Calculated properties

With EAM (force field), we obtain for FeNi4Pt4 (space group I4/mmm) an elastic constant C44 of 81.58 GPa, a highest zone-centre vibration of the computed cell of 252.9 cm⁻¹, an energy of mixing from Fe5Pt4 and Ni5Pt4 in the I4/mmm structure of 2.096 meV/atom, a Poisson's ratio (Hill average) of 0.375, a longitudinal speed of sound in a polycrystal of 4.147 km/s and a transverse speed of sound in a polycrystal of 1.853 km/s.

With PET-MAD-S 1.6 (machine-learned potential), we obtain for Pd5Au2Cu (space group I4/mmm) an elastic constant C44 of 65.66 GPa and a Poisson's ratio (Hill average) of 0.370.